At the r²SCAN level, the D88 Zr5Si3 (10-12) surface shows a work function of 3.80 eV.
At the Boltzmann equation in r²SCAN level, calcium hafnate (CaHfO3) in R3c shows a proportion of κ_L due to wave-like phonon tunnelling at room temperature (Boltzmann equation, r2SCAN) of 4.43 %, a ratio of κ_L in the most conductive direction to that in the least conductive at room temperature (Boltzmann transport, r²SCAN) of 1.02, a smallest principal value of the lattice thermal conductivity tensor at room temperature from the Boltzmann transport equation with r²SCAN of 8.26 W/mK, an average frequency-normalised phonon linewidth at room temperature (Boltzmann transport, r2SCAN) of 1.97 % and an average κ_L (r2SCAN, 300 K) of 8.3 W/mK.
At the r²SCAN level, CdMn3SeS3 in P3m1 (temperature: 300) (remark: without scattering by spins) shows a largest eigenvalue of κ_lat (r2SCAN, phonon BTE, T = 300 K) of 6.19 W/mK, a direction-averaged phonon thermal conductivity of the isotopically pure crystal at room temperature from the Boltzmann transport equation with r2SCAN of 5.02 W/mK, a lattice thermal conductivity along the a axis at room temperature from the Boltzmann transport equation with r2SCAN of 6.19 W/mK, a lattice thermal conductivity along the b axis at room temperature (BTE, r2SCAN) of 6.19 W/mK and a c-axis κ_lat at room temperature from first-principles Boltzmann transport (r²SCAN) of 2.54 W/mK.
According to r²SCAN+rVV10, Zn2Sn3Te5 in R3m has an atomic volume of 31.1 Å³ per atom.